Calculated properties

When BeHg3Te4 in I-42m is calculated with MS-PBEl, the calculated E$_g$ (direct) is 0.153 eV. When monoclinic copper germanium sulfide (-0.8% uniaxial deformation along [001]) is calculated with PBEsol (remark: without LO-TO splitting), the top zone-centre optical mode is 390 1/cm. When monoclinic vanadium diphosphide in C2/m is calculated with r²SCAN, the K$_0$ is 160 GPa. We ran r²SCAN on MgCu2SiS2TeSe in P1 and found that its cell volume per atom is 21.5 Å^3/atom. We ran PET-MAD-S 1.6 (machine-learned potential) on monoclinic Ca$_3$Zn$_2$P$_4$ in C2/m and found that its E$_f$ is -1.03 eV atom⁻¹. When CsBe4P3 in P4/mmm (at 4 GPa) is calculated with PBEsol (remark: without LO-TO splitting), the top zone-centre optical mode is 632 1/cm. When orthorhombic TaNbRu$_3$ in Cmcm is calculated with PBEsol, the DOS near E$_F$ (about ±0.4 eV) is 0.717 states/eV per atom, the Hill-averaged shear modulus G$_H$ is 75.14 GPa, the Hill-averaged Young's modulus is 205.0 GPa, the highest zone-center phonon frequency of the computed cell is 247.4 1/cm, the mixing enthalpy with respect to I4/mmm Ta$_2$Ru$_3$ and I4/mmm Nb$_2$Ru$_3$ is 0.127 meV per atom and the Voigt-Reuss-Hill Poisson ratio ν$_{VRH}$ is 0.364. We ran r²SCAN on rhombohedral Mg$_2$SeTe in R3m ((0001) in-plane biaxial strain of -2.4%) and found that its lowest optical-branch frequency at the BZ center (negative for an imaginary mode) is 46.67 1/cm. We ran PBEsol on Sr3Al2As3P in C2 and found that its K$_0$ is 50 GPa. We ran OFR2 on cubic Ti$_3$Rh in Pm$\bar{3}$n and found that its DOS near E$_F$ (about ±0.2 eV) is 1.441 states/eV per atom. We ran PET-OMAD-S (machine-learned potential) on triclinic Sr$_2$Al$_2$Si$_2$P$_3$N$_3$ in P1 and found that its cell volume per atom is 16.7 Å^3/atom. We ran PBEsol on Zr2GeC in R3m and found that its E$_f$ is -0.88 eV atom⁻¹. We ran TM on tetragonal Cs$_2$SnCl$_4$I$_2$ in I4/mmm and found that its cell volume per atom is 34.5 Å^3/atom. We ran MACE-MPA-0 (machine-learned potential) on tetragonal Al$_4$N$_3$P in I$\bar{4}$2m and found that its cell volume per atom is 12.7 Å^3/atom. We ran HSE06 on rhombohedral BaCu$_3$Si in R3m (remark: without LO-TO splitting) and found that its top zone-centre optical mode is 304 1/cm. We ran WC on Cu5Si in P-62m and found that its cell volume per atom is 11.4 Å^3/atom.